Calculated properties

We ran transition-state theory on r2SCAN+rVV10 on MoO2Cl2 adsorbed on a full inhibitor layer of bis(dimethylamino)dimethylsilane (bound by SiMe2(NMe2)2 + H* → SiC4H12N* + C2H7N; 2.0 per nm²), less one molecule per cell, on β-Si$_{3}$N$_{4}$(0001) with 6.0 OH/nm² and 6.0 NH/nm² (1.50 nm² surface unit cell) (remark: not checked against measurements; the slab has a lower form; with estimated vibrations) and found that its Arrhenius E$_{a}$ for molecular desorption at 400 °C is 0.92 eV, its log10 of the prefactor of molecular desorption in s⁻¹ at 400 °C is 17.1, its base-10 logarithm of the rate constant for desorption of the intact molecule in s⁻¹ at 250 °C is 8.2, its base-10 logarithm of the rate constant for desorption of the intact molecule in s⁻¹ at 400 °C is 10.2 and its base-10 logarithm of the rate constant for desorption of the intact molecule in s⁻¹ at 550 °C is 11.4.
When hexanethiol adsorbed on amorphous SiO$_{2}$ with 4.1×10¹⁴ OH/cm² (1.45 nm² surface unit cell) is calculated with transition-state theory on r2SCAN+rVV10 (remark: not checked against measurements; one patch of a glass that a learned potential made; the slab has a lower form), the Arrhenius E$_{a}$ for molecular desorption at 250 °C is 0.93 eV, the log10 of the prefactor of molecular desorption in s⁻¹ at 250 °C is 17.9, the base-10 logarithm of the rate constant for desorption of the intact molecule in s⁻¹ at 150 °C is 6.9, the base-10 logarithm of the rate constant for desorption of the intact molecule in s⁻¹ at 250 °C is 9.0, the base-10 logarithm of the rate constant for desorption of the intact molecule in s⁻¹ at 350 °C is 10.4 and the base-10 logarithm of the rate constant for desorption of the intact molecule in s⁻¹ at 450 °C is 11.4.
We ran transition-state theory on optB88-vdW//r2SCAN+rVV10 on Mo(CO)6 adsorbed on a full inhibitor layer of pyrrole (bound by pyrrole → C4H4N* + ½ H2; 4.7 per nm²) on clean W(110) (1.48 nm² surface unit cell) (remark: not checked against measurements; with estimated vibrations) and found that its Arrhenius E$_{a}$ for molecular desorption at 250 °C is 0.68 eV, its base-10 logarithm of the rate constant for desorption of the intact molecule in s⁻¹ at 150 °C is 8.2, its base-10 logarithm of the rate constant for desorption of the intact molecule in s⁻¹ at 250 °C is 9.8 and its base-10 logarithm of the rate constant for desorption of the intact molecule in s⁻¹ at 350 °C is 10.9.
When MoO2Cl2 adsorbed on a full inhibitor layer of (dimethylamino)trimethylsilane (bound by SiMe3(NMe2) + H* → SiC3H9* + C2H7N; 3.9 per nm²), less one molecule per cell, on amorphous Ta$_{2}$O$_{5}$ with 4.7×10¹⁴ OH/cm² (1.27 nm² surface unit cell) is calculated with transition-state theory on optB88-vdW//r2SCAN+rVV10 (remark: not checked against measurements; one patch of a glass that a learned potential made; the slab has a lower form; with estimated vibrations), the Arrhenius E$_{a}$ for molecular desorption at 400 °C is 0.80 eV, the base-10 logarithm of the rate constant for desorption of the intact molecule in s⁻¹ at 250 °C is 9.7, the base-10 logarithm of the rate constant for desorption of the intact molecule in s⁻¹ at 400 °C is 11.5 and the base-10 logarithm of the rate constant for desorption of the intact molecule in s⁻¹ at 550 °C is 12.5.
We ran transition-state theory on rev-vdW-DF2//r2SCAN+rVV10 on butanethiol adsorbed on bare TiSi$_{2}$(001) in the C54 phase (1.57 nm² surface unit cell) (remark: not checked against measurements; the slab has a lower form) and found that its Arrhenius E$_{a}$ for molecular desorption at 250 °C is 1.29 eV, its base-10 logarithm of the rate constant for desorption of the intact molecule in s⁻¹ at 150 °C is 2.6, its base-10 logarithm of the rate constant for desorption of the intact molecule in s⁻¹ at 250 °C is 5.5, its base-10 logarithm of the rate constant for desorption of the intact molecule in s⁻¹ at 350 °C is 7.5 and its base-10 logarithm of the rate constant for desorption of the intact molecule in s⁻¹ at 450 °C is 8.9.
When Mo(CO)6 adsorbed on a full inhibitor layer of 2,2,6,6-tetramethyl-3,5-heptanedione (enol) (bound by Hthd + OH* → C11H19O2* + H2O; 1.8 per nm²), less one molecule per cell, on amorphous Al$_{2}$O$_{3}$ with 7.2×10¹⁴ OH/cm² (1.11 nm² surface unit cell) is calculated with transition-state theory on rev-vdW-DF2//r2SCAN+rVV10 (remark: not checked against measurements; one patch of a glass that a learned potential made; the slab has a lower form; with estimated vibrations), the Arrhenius E$_{a}$ for molecular desorption at 250 °C is 0.45 eV, the base-10 logarithm of the rate constant for desorption of the intact molecule in s⁻¹ at 150 °C is 11.1, the base-10 logarithm of the rate constant for desorption of the intact molecule in s⁻¹ at 250 °C is 12.1 and the base-10 logarithm of the rate constant for desorption of the intact molecule in s⁻¹ at 350 °C is 12.8.
When butanethiol adsorbed on amorphous Si2N2O with 1.7 NH2, 3.4 OH and 3.4 NH per nm² (1.18 nm² cell) is calculated with transition-state theory on ωB97M-V//r2SCAN+rVV10 (remark: not checked against measurements; one patch of a glass that a learned potential made; the slab has a lower form), the Arrhenius E$_{a}$ for molecular desorption at 250 °C is 0.62 eV, the base-10 logarithm of the rate constant for desorption of the intact molecule in s⁻¹ at 150 °C is 9.6, the base-10 logarithm of the rate constant for desorption of the intact molecule in s⁻¹ at 250 °C is 11.1, the base-10 logarithm of the rate constant for desorption of the intact molecule in s⁻¹ at 350 °C is 12.0 and the base-10 logarithm of the rate constant for desorption of the intact molecule in s⁻¹ at 450 °C is 12.7.
We ran transition-state theory on r2SCAN+rVV10 on Hf(NO3)4 adsorbed on clean Cu(111) (0.88 nm² surface unit cell) (remark: the adsorbed molecule has a nearly broken bond) and found that its Arrhenius E$_{a}$ for molecular desorption at 250 °C is 1.45 eV, its log10 of the prefactor of molecular desorption in s⁻¹ at 250 °C is 18.3, its base-10 logarithm of the rate constant for desorption of the intact molecule in s⁻¹ at 150 °C is 1.0, its base-10 logarithm of the rate constant for desorption of the intact molecule in s⁻¹ at 250 °C is 4.4, its base-10 logarithm of the rate constant for desorption of the intact molecule in s⁻¹ at 350 °C is 6.6 and its base-10 logarithm of the rate constant for desorption of the intact molecule in s⁻¹ at 450 °C is 8.2.
When MoO2Cl2 adsorbed on a full inhibitor layer of chlorotrimethylsilane (bound by SiMe3Cl → SiC3H9* + Cl*; 2.0 per nm²) on clean Mo(110) (1.54 nm² surface unit cell) is calculated with transition-state theory on rev-vdW-DF2//r2SCAN+rVV10 (remark: not checked against measurements; the inhibitors move aside, over an unknown barrier; with estimated vibrations), the Arrhenius E$_{a}$ for molecular desorption at 400 °C is 3.55 eV, the base-10 logarithm of the rate constant for desorption of the intact molecule in s⁻¹ at 250 °C is -16.1, the base-10 logarithm of the rate constant for desorption of the intact molecule in s⁻¹ at 400 °C is -8.4 and the base-10 logarithm of the rate constant for desorption of the intact molecule in s⁻¹ at 550 °C is -3.6.
We ran transition-state theory on HSE06-D3(BJ)//r2SCAN+rVV10 on HfCl4 adsorbed on hydrogen-passivated Si$_{0.5}$Ge$_{0.5}$(100)-(2×1) surface with a single H on every dimer atom (1.22 nm² surface unit cell) (remark: not checked against measurements; one random arrangement of the alloy) and found that its Arrhenius E$_{a}$ for molecular desorption at 250 °C is 0.64 eV, its base-10 logarithm of the rate constant for desorption of the intact molecule in s⁻¹ at 150 °C is 8.6, its base-10 logarithm of the rate constant for desorption of the intact molecule in s⁻¹ at 250 °C is 10.1, its base-10 logarithm of the rate constant for desorption of the intact molecule in s⁻¹ at 350 °C is 11.1 and its base-10 logarithm of the rate constant for desorption of the intact molecule in s⁻¹ at 450 °C is 11.8.
When MoCl5 adsorbed on a full inhibitor layer of bis(dimethylamino)dimethylsilane (bound by SiMe2(NMe2)2 + H* → SiC4H12N* + C2H7N; 1.9 per nm²) on disordered RuO2 layer on Ru(0001), with 3.8 OH per nm² (a model of ruthenium's native oxide) (1.57 nm² cell) is calculated with transition-state theory on r2SCAN+rVV10 (remark: not checked against measurements; one patch of a glass that a learned potential made; the adsorbed precursor is ionized, so this holds only at about one per cell; with estimated vibrations), the Arrhenius E$_{a}$ for molecular desorption at 400 °C is 0.84 eV, the log10 of the prefactor of molecular desorption in s⁻¹ at 400 °C is 16.8, the base-10 logarithm of the rate constant for desorption of the intact molecule in s⁻¹ at 250 °C is 8.7, the base-10 logarithm of the rate constant for desorption of the intact molecule in s⁻¹ at 400 °C is 10.5 and the base-10 logarithm of the rate constant for desorption of the intact molecule in s⁻¹ at 550 °C is 11.7.
When tetrakis(dimethylamido)hafnium adsorbed on a full inhibitor layer of hexamethyldisilazane (bound by SiMe3(NHSiMe3) + H* → SiC3H9* + SiC3H11N; 2.5 per nm²) on amorphous HfO2 with 6.7 OH per nm² (1.19 nm² cell) is calculated with transition-state theory on ωB97M-V//r2SCAN+rVV10 (remark: not checked against measurements; one patch of a glass that a learned potential made; with estimated vibrations), the Arrhenius E$_{a}$ for molecular desorption at 250 °C is 0.80 eV, the base-10 logarithm of the rate constant for desorption of the intact molecule in s⁻¹ at 150 °C is 9.5, the base-10 logarithm of the rate constant for desorption of the intact molecule in s⁻¹ at 250 °C is 11.3 and the base-10 logarithm of the rate constant for desorption of the intact molecule in s⁻¹ at 350 °C is 12.6.
When N,N-dimethylaniline adsorbed on clean Ru(0001) (1.01 nm² surface unit cell) is calculated with transition-state theory on r2SCAN+rVV10, the Arrhenius E$_{a}$ for molecular desorption at 250 °C is 3.62 eV, the log10 of the prefactor of molecular desorption in s⁻¹ at 250 °C is 20.0, the base-10 logarithm of the rate constant for desorption of the intact molecule in s⁻¹ at 150 °C is -23.2, the base-10 logarithm of the rate constant for desorption of the intact molecule in s⁻¹ at 250 °C is -14.9, the base-10 logarithm of the rate constant for desorption of the intact molecule in s⁻¹ at 350 °C is -9.3 and the base-10 logarithm of the rate constant for desorption of the intact molecule in s⁻¹ at 450 °C is -5.3.
When (dimethylamino)trimethylsilane adsorbed on bare TiN(100) (1.16 nm² cell) is calculated with transition-state theory on optB88-vdW//r2SCAN+rVV10 (remark: not checked against measurements), the Arrhenius E$_{a}$ for molecular desorption at 250 °C is 1.05 eV, the base-10 logarithm of the rate constant for desorption of the intact molecule in s⁻¹ at 150 °C is 6.8, the base-10 logarithm of the rate constant for desorption of the intact molecule in s⁻¹ at 250 °C is 9.2, the base-10 logarithm of the rate constant for desorption of the intact molecule in s⁻¹ at 350 °C is 10.8 and the base-10 logarithm of the rate constant for desorption of the intact molecule in s⁻¹ at 450 °C is 11.9.
When bis(ethylcyclopentadienyl)ruthenium adsorbed on (0001)-oriented 4H-SiC whose topmost Si atoms each carry one chemisorbed H (0.98 nm² surface unit cell) is calculated with transition-state theory on HSE06-D3(BJ)//r2SCAN+rVV10 (remark: not checked against measurements; crowded by its periodic images; on the hexagonally stacked one of this polytype's two terraces), the Arrhenius E$_{a}$ for molecular desorption at 250 °C is 0.72 eV, the base-10 logarithm of the rate constant for desorption of the intact molecule in s⁻¹ at 150 °C is 8.2, the base-10 logarithm of the rate constant for desorption of the intact molecule in s⁻¹ at 250 °C is 9.8, the base-10 logarithm of the rate constant for desorption of the intact molecule in s⁻¹ at 350 °C is 10.9 and the base-10 logarithm of the rate constant for desorption of the intact molecule in s⁻¹ at 450 °C is 11.7.
We ran transition-state theory on r2SCAN+rVV10 on bis(cyclopentadienyl)dihydridomolybdenum adsorbed on AlN(0001) slab in which three of every four top aluminum atoms carry NH$_{2}$ and the fourth carries NH$_{3}$ (1.00 nm² surface unit cell) (remark: not checked against measurements; the polar slab has an unscreened field) and found that its Arrhenius E$_{a}$ for molecular desorption at 250 °C is 0.59 eV, its log10 of the prefactor of molecular desorption in s⁻¹ at 250 °C is 16.9, its base-10 logarithm of the rate constant for desorption of the intact molecule in s⁻¹ at 150 °C is 9.9, its base-10 logarithm of the rate constant for desorption of the intact molecule in s⁻¹ at 250 °C is 11.3, its base-10 logarithm of the rate constant for desorption of the intact molecule in s⁻¹ at 350 °C is 12.1 and its base-10 logarithm of the rate constant for desorption of the intact molecule in s⁻¹ at 450 °C is 12.8.